DFT results

Q: What does HSE06 on r2SCAN geometries give for the coherent twin boundary on (111) in cadmium telluride (F-43m) (a rotation twin, under 2% tensile biaxial strain in the plane, repeated every 34 Å) (remark: not checked against measurements)?
A: The calculated E_g without the fault is 1.320 eV.

Task: estimate the ωB97M-V without VV10//ωB97X-D3(BJ) result for gaseous Sb(OMe) (name: methoxoantimony).
Answer: net dipole moment 1.18 D

Q: What does RPBE//r2SCAN+rVV10 give for the reaction O-H* + SiMe3(NEt2) → O-SiMe3* + HNEt2 (first ligand exchange) on α-cristobalite SiO2(101) surface with a single-silanol density of 4.9 nm⁻² (1.63 nm² cell) (remark: not checked against measurements)?
A: The adsorption energy of the reactant before it reacts (negative values mean binding) is 0.21 eV, the E(separated products) − E(separated reactants) is -0.76 eV, the energy of the adsorbed products relative to the separated reactants, before desorption is -0.50 eV and the energy of desorption of the gaseous product is -0.26 eV.

Q: What does r2SCAN+rVV10 give for the etch step *WF + *F → WF2(g) (the W is an adatom, and takes F from the terrace) on W(110) at a terrace loading of 3.5 F/nm² (1.13 nm² cell) (remark: not checked against measurements)?
A: The kinetic barrier is 0.71 eV and the reverse barrier from the adsorbed products is 0.90 eV.

Q: What does RPBE give for P at a Ni site of the [1-10] Σ9 (221) symmetric tilt grain boundary in NiAl with the CsCl structure (one solute atom per 0.74 nm²) (remark: not checked against measurements)?
A: The energy change on moving the solute from a substitutional site in bulk NiAl to the most stable segregation site is -1.46 eV.

Q: What does ωB97M-V/SMD//B3LYP-D4 give for the oxidative attack of H2O2 on the Si–Ge bond of the SiH2(GeH3)–GeH3 cluster model of SiGe in water (3 further explicit waters, etchant at 1 mol/L, multistep oxidation) (remark: this method missed its lab check)?
A: The electronic complexation energy (reactant complex minus separated reactants) is -23.7 kJ/mol, the electronic energy ΔE of transition state 1 (2 hydrogen transfers and Si–O bond formation) referenced to the free reactants is 56.3 kJ/mol, the ΔE_el(separated reactants → intermediate adduct) is 56.0 kJ/mol, the electronic energy of the second transition state relative to the separated reactants (Ge-O forms, Si-Ge breaks, O-O breaks and H transfer) is 79.5 kJ/mol and the product complex (PC) electronic energy relative to infinitely separated reactants is -454.3 kJ/mol.

Task: estimate the r2SCAN+rVV10 result for AlN (wurtzite), Yb content 33.3% of cation sites (stress-free, one quasi-random Al32Yb16N48 cell, lowest unconstrained path found for polarization reversal in 48 formula units) (remark: not checked against measurements).
Answer: ΔE_sw (switching barrier) 47.2 meV per formula unit

Task: estimate the GGA-PBEsol result for rutile TiO2 with 1 Ge for Ti in 8 formula units ((001) film at +2% biaxial strain, space group P1, the ideal rutile cell's axes a ≤ b) (remark: not checked against measurements; functionals disagree on whether it's polar; undoped rutile TiO2 comes out much too soft; includes local shifts around the defects).
Answer: site-averaged Ti polar displacement δ_a 0.010 Å, average Ti polar off-centering along b 0.011 Å and site-averaged Ti polar displacement δ_c 0.001 Å

Task: estimate the r2SCAN+rVV10 result for α-PbO2-type TiO2 with 1 Sc and 1 P both substituting for Ti per 8 formula units (lowest arrangement found, stress-free) (remark: this method missed its lab check; the α-PbO2-type cell is partly reconstructed; these methods wrongly put other TiO2 phases below rutile; the α-PbO2-type cell's phonons weren't tested).
Answer: total-energy difference (this phase minus rutile) -79.0 meV per formula unit

Task: estimate the r2SCAN+rVV10 result for the reaction aniline → NHPh* + H* (by N-H scission) on non-crystalline InGaZnO4 with 6.9 surface OH groups per square nanometer (1.16 nm² cell) (remark: this method missed its lab check on barriers; one patch of a glass that a learned potential made; the slab has a lower form).
Answer: activation energy from the adsorbed state 0.56 eV and E_TS relative to the separated reactants -0.72 eV

Task: estimate the r²SCAN result for Al,Sc-codoped polar orthorhombic (Pca2_1) Hf0.5Zr0.5O2 with Al on 3.12% and Sc on 3.12% of the cation sites and compensating vacancies on 1.56% of the O sites (stress-free, one quasi-random Hf15Zr15AlScO63 cell) (remark: not checked against measurements).
Answer: bulk modulus (Voigt–Reuss–Hill average) 199 GPa and Hill-averaged shear modulus 100 GPa

Q: What does r2SCAN on r2SCAN+rVV10 geometries give for a free-standing (001) film of 6 cation layers cut from antipolar orthorhombic (Pbca) HfO2 (indexed on a 10.0 × 5.2 × 5.0 Å cell, at -1.5% biaxial strain, bare) (remark: not checked against measurements)?
A: The E_surf (mean of both faces, relative to the equally strained crystal) is 1.97 J m⁻², the energy relative to the unstrained bulk monoclinic (P21/c) phase is 592.7 meV per cation, the E_bulk(parent crystal, same strain) − E_bulk(monoclinic P21/c, unstrained) is 75.6 meV per cation and the magnitude of the vacuum potential step across the slab is 0.00 eV.